cubic BAs, N atom occupying an As lattice site (N_As) | HSE06 (remark: a charge may not be stable) | maximum stable charge state: 0.00 e | lower end of the stable charge-state range: -1 e
InGaZnO4 in the amorphous state, In atom (bonded to 5 O and 1 H; to 6 O without the defect; 1.85 Å from the defect) at interstitial H (charge -1; as H on metal; nearest metals Zn at 1.7 Å, In at 1.8 Å, Ga at 2.9 Å, Zn at 3.0 Å and In at 3.2 Å) | HSE06 on r²SCAN geometries (remark: such values missed their lab check, which had only other elements; a learned potential made the glass; usually not the lowest form at this charge; includes a lasting rearrangement of the glass) | ¹¹⁵In quadrupolar coupling constant C_Q: 101 MHz
RuH(PF3)2(ads) → RuH(PF3)(ads) + PF3(ads) on RuAl(100) with Al termination | harmonic transition-state theory on rev-vdW-DF2 (remark: this method missed its lab check on barriers; only an estimate, as no saddle converged) | log10(k_f/s⁻¹) at 200 °C: -6.9 | log10(k_f/s⁻¹) at 300 °C: -3.2 | log10(k_f/s⁻¹) at 400 °C: -0.6
Gd–Ce co-doped polar o-phase Hf0.5Zr0.5O2 (Pca2_1) with Gd on 6.25% and Ce on 3.12% of cation sites, compensated by vacancies on 1.56% of O sites, zero external stress, single Zr15Hf14Gd2CeO63 SQS cell, concerted ferroelectric switching by O migration across the cation layers via Pbcm | r2SCAN (remark: the same calculation in r2SCAN+rVV10 missed its lab check; real films switch at far lower fields) | forward intrinsic coercive field (maximum-slope estimate from the switching path): 16.7 MV/cm | backward intrinsic coercive field (maximum-slope estimate from the switching path): 22.2 MV/cm